DFT results

Task: estimate the HSE06 hybrid DFT result for Si2BP (P-4m2).
Answer: ρ 2.68 g/cm^3 and formation energy with respect to competing phases 70 meV/atom

Q: What does r2SCAN with spin-orbit coupling give for bismuth diselenide (C2/m, No. 12)?
A: The energy gap at the r²SCAN level with spin–orbit interaction is 0.49 eV.

Q: What does r2SCANh give for stannite CdCu2SiTe4 (I-42m, No. 121)?
A: The volume is 28 A^3/atom.

Task: estimate the PBEsol, for the best-conducting or the mean polarisation result for InNi3Se2Sn (R-3m, No. 166) (wavelength: 633, thickness: 10) (remark: above a zero of ε1 at 2.13 eV that is too damped to count).
Answer: lowest plasmon energy (best-conducting or mean polarization) 16.58 eV

Q: What does G0W0 from PBEsol give for CGeMn3 (I4/mcm, No. 140)?
A: The G0W0/PBEsol hot-electron lifetime at 2 eV is 3.1 fs, the electron inelastic mean free path at 2 eV (G0W0 on top of PBEsol) is 0.7 nm, the electron inelastic mean free path at 5 eV (G0W0 on top of PBEsol) is 0.4 nm, the quasihole lifetime at 2 eV from one-shot GW on top of PBEsol is 3.0 fs, the hole IMFP at 2 eV from PBEsol-based G0W0 is 0.5 nm and the ratio of majority-spin to minority-spin electron inelastic mean free paths at 2 eV (G0W0 on PBEsol) is 0.88.

Q: What does r2SCAN meta-GGA give for the (10-1) surface of Mn2Pd5Au5 (C2/m)?
A: The E_vac − EF is 4.7 eV.

Q: What does r2SCAN+rVV10 give for CsHgNdTe3 (Cmcm, No. 63)?
A: The formation enthalpy is -1.2 eV/atom.

Q: What does Boltzmann equation in r2SCAN+rVV10, with S's mass set to 154.5 give for 1T-HfS2 (P-3m1) (temperature: 300, mass of: S, mass: 154.5)?
A: The directionally averaged κL at 300 K from the r2SCAN phonon BTE with one element's mass altered is 9.41 W/(m K), the largest principal value of the r2SCAN BTE lattice thermal conductivity tensor at 300 K with the mass of one element artificially altered is 13.09 W/(m K), the r2SCAN BTE phonon thermal conductivity κph in the direction of poorest heat conduction at 300 K, with one element assigned a different mass is 2.06 W/(m K), the κL,max/κL,min at 300 K (r²SCAN, BTE, mass of one element modified) is 6.36, the orientationally averaged lattice thermal conductivity κl at 300 K with monoisotopic elements and mass substitution on one species (Peierls–Boltzmann equation, r2SCAN) is 9.47 W/(m K) and the average phonon linewidth-to-frequency ratio at 300 K from the r2SCAN Boltzmann transport equation with the mass of one element modified is 1.20 %.

Q: What does HSE06 hybrid DFT give for calcium orthovanadate (Cmce, No. 64)?
A: The highest zone-centre vibrational wavenumber from HSE06, excluding the LO shift is 907 1/cm, the HSE06 Raman efficiency of the most intense line above 50 cm⁻¹ is 117.4 10⁻⁹ per cm and steradian, the sum of HSE06 scattering efficiencies of all Raman peaks above 50 cm⁻¹ excluding longitudinal optical phonons is 408.1 10⁻⁹ per cm and steradian and the HSE06 area fraction of the strongest peak in the Raman spectrum is 29 %.

Task: estimate the r2SCAN meta-GGA result for CoO6Y3 (Cmc21, No. 36).
Answer: compression modulus 142 GPa

Q: What does rev-vdW-DF2 give for Ga2S5 (C2/m, No. 12)?
A: The volume is 21 A^3/atom.

Q: What does r2SCAN meta-GGA give for GeSr2Zn3 (Pmm2, No. 25)?
A: The RMS Fermi velocity vF,rms is 5.72 10⁵ m/s, the a-axis plasma energy ħω_p is 4.15 eV, the plasma frequency ωp along b is 3.71 eV and the plasma frequency ωp along c is 4.25 eV.

Q: What does HSEsol give for AgAlCdTe3 (C2221, No. 20)?
A: The volume is 31 A^3/atom.

Q: What does r2SCANh give for B3Bi2K3O9 (P21/c, No. 14)?
A: The low-frequency dielectric constant is 11.

Task: estimate the r2SCAN meta-GGA result for AsNaO6Te (P-31c, No. 163).
Answer: modulus of rigidity 42 GPa and E-modulus 106 GPa

Q: What does r2SCAN meta-GGA give for the (10-11) surface of LaMg2Ni9 (R-3m)?
A: The E_vac − EF is 3.2 eV.